Computed values

HSE06 on r²SCAN+rVV10 geometries predicts that polar orthorhombic HfO₂ (space group 29) with a cation-site Sn fraction of 25% (stress-free, one quasi-random Hf24Sn8O64 cell, uniform polarization reversal through the tetragonal structure) (remark: not checked against measurements; the tetragonal structure is distorted) has a ferroelectric switching energy barrier of 51.7 meV per formula unit.